Computed values

When Ti3Au in Cmcm is calculated with r2SCAN meta-GGA, the average DOS within approximately ±0.2 eV of the Fermi level is 0.884 states/eV per atom.
We ran PBEsol on HSE06 bands+SOC on CaMgSe2 in No. 123 ((100) biaxial strain, ε = -1.5%) (remark: doubtful) and found that its isotropically averaged electron mobility μe at room temperature is 92.68 cm2/V·s, its average electron mobility in the strained plane at room temperature is 96.86 cm2/V·s and its electron drift mobility at room temperature, perpendicular to the strain plane is 84.33 cm2/V·s.